{"formula": "hexagonal TaN (tantalum mononitride)", "sg": "P-6m2, no. 187", "case": "dissolved V, rich limits set by the pure elements or spontaneous vacancies, ignoring other compounds", "xc": "r2SCAN", "remark": "not checked against measurements", "activation energy for interstitial diffusion at equilibrium under Ta-rich conditions, referenced to the most stable site [eV]": 12.32, "activation energy for interstitial diffusion at equilibrium under N-rich conditions, referenced to the most stable site [eV]": 14.97}
{"formula": "tetragonal IrO2 (iridium dioxide)", "sg": "P4_2/mnm, no. 136", "case": "dissolved Na, rich limits set by the pure elements or spontaneous vacancies, ignoring other compounds", "xc": "PBEsol on r2SCAN geometries", "remark": "not checked against measurements", "activation energy for interstitial diffusion at equilibrium under Ir-rich conditions, referenced to the most stable site [eV]": 1.93, "activation energy for interstitial diffusion at equilibrium under O-rich conditions, referenced to the most stable site [eV]": 4.59}
{"formula": "orthorhombic Mo2C (dimolybdenum carbide)", "sg": "Pbcn, no. 60", "case": "dissolved Si, rich limits set by the pure elements or spontaneous vacancies, ignoring other compounds", "xc": "r2SCAN", "remark": "not checked against measurements", "activation energy for interstitial diffusion at equilibrium under Mo-rich conditions, referenced to the most stable site [eV]": 3.15, "activation energy for interstitial diffusion at equilibrium under C-rich conditions, referenced to the most stable site [eV]": 3.40}
{"formula": "trigonal Nb2N (diniobium nitride)", "sg": "P-31m, no. 162", "case": "dissolved Mn, rich limits set by the pure elements or spontaneous vacancies, ignoring other compounds", "xc": "RPBE on r2SCAN geometries", "remark": "not checked against measurements", "activation energy for interstitial diffusion at equilibrium under Nb-rich conditions, referenced to the most stable site [eV]": 3.80, "activation energy for interstitial diffusion at equilibrium under N-rich conditions, referenced to the most stable site [eV]": 5.01}
{"formula": "hexagonal MoP (molybdenum phosphide)", "sg": "P-6m2, no. 187", "case": "dissolved Pd, rich limits set by the pure elements or spontaneous vacancies, ignoring other compounds", "xc": "r2SCAN", "remark": "not checked against measurements", "activation energy for interstitial diffusion at equilibrium under Mo-rich conditions, referenced to the most stable site [eV]": 5.26, "activation energy for interstitial diffusion at equilibrium under P-rich conditions, referenced to the most stable site [eV]": 6.68}
{"formula": "tetragonal MoSi2 (molybdenum disilicide)", "sg": "I4/mmm, no. 139", "case": "dissolved Mg, rich limits set by the pure elements or spontaneous vacancies, ignoring other compounds", "xc": "PBEsol on r2SCAN geometries", "remark": "not checked against measurements; may not be converged with the cell's size; this route is in doubt", "activation energy for interstitial diffusion at equilibrium under Mo-rich conditions, referenced to the most stable site [eV]": 7.34, "activation energy for interstitial diffusion at equilibrium under Si-rich conditions, referenced to the most stable site [eV]": 6.44}
{"formula": "hexagonal Hf (hafnium)", "sg": "P6_3/mmc, no. 194", "case": "dissolved Ir", "xc": "r2SCAN", "remark": "this method missed its lab check; this route is in doubt", "activation energy for interstitial diffusion at equilibrium, referenced to the most stable site [eV]": 1.88}
{"formula": "orthorhombic Ni2Si (dinickel silicide)", "sg": "Pnma, no. 62", "case": "dissolved Ir, rich limits set by the pure elements or spontaneous vacancies, ignoring other compounds", "xc": "r2SCAN", "remark": "not checked against measurements; the whole cell distorts, so it may depend on the cell's size; this route is in doubt", "activation energy for interstitial diffusion at equilibrium under Ni-rich conditions, referenced to the most stable site [eV]": 4.89, "activation energy for interstitial diffusion at equilibrium under Si-rich conditions, referenced to the most stable site [eV]": 5.68}
{"formula": "orthorhombic MoN (molybdenum mononitride)", "sg": "Pnma, no. 62", "case": "dissolved Zn, rich limits set by the pure elements or spontaneous vacancies, ignoring other compounds", "xc": "optB86b-vdW on r2SCAN geometries", "remark": "not checked against measurements; the perfect host can distort, which makes this less sure; this route is in doubt", "activation energy for interstitial diffusion at equilibrium under Mo-rich conditions, referenced to the most stable site [eV]": 7.47, "activation energy for interstitial diffusion at equilibrium under N-rich conditions, referenced to the most stable site [eV]": 8.54}
{"formula": "tetragonal N3Nb4", "sg": "I4/mmm, no. 139", "case": "dissolved Ga, rich limits set by the pure elements or spontaneous vacancies, ignoring other compounds", "xc": "r2SCAN", "remark": "not checked against measurements", "activation energy for interstitial diffusion at equilibrium under Nb-rich conditions, referenced to the most stable site [eV]": 4.75, "activation energy for interstitial diffusion at equilibrium under N-rich conditions, referenced to the most stable site [eV]": 6.38}
{"formula": "hexagonal TiB2 (titanium diboride)", "sg": "P6/mmm, no. 191", "case": "dissolved Li, rich limits set by the pure elements or spontaneous vacancies, ignoring other compounds", "xc": "r2SCAN", "remark": "not checked against measurements; may not be converged with the cell's size; this route is in doubt", "activation energy for interstitial diffusion at equilibrium under Ti-rich conditions, referenced to the most stable site [eV]": 3.68, "activation energy for interstitial diffusion at equilibrium under B-rich conditions, referenced to the most stable site [eV]": 7.05}
{"formula": "hexagonal WC (tungsten carbide)", "sg": "P-6m2, no. 187", "case": "dissolved Fe, rich limits set by the pure elements or spontaneous vacancies, ignoring other compounds", "xc": "RPBE on r2SCAN geometries", "remark": "not checked against measurements", "activation energy for interstitial diffusion at equilibrium under W-rich conditions, referenced to the most stable site [eV]": 6.81, "activation energy for interstitial diffusion at equilibrium under C-rich conditions, referenced to the most stable site [eV]": 7.22}
{"formula": "cubic ZrC (zirconium monocarbide)", "sg": "Fm-3m, no. 225", "case": "dissolved Pt, rich limits set by the pure elements or spontaneous vacancies, ignoring other compounds", "xc": "optB86b-vdW on r2SCAN geometries", "remark": "not checked against measurements", "activation energy for interstitial diffusion at equilibrium under Zr-rich conditions, referenced to the most stable site [eV]": 6.27, "activation energy for interstitial diffusion at equilibrium under C-rich conditions, referenced to the most stable site [eV]": 5.44}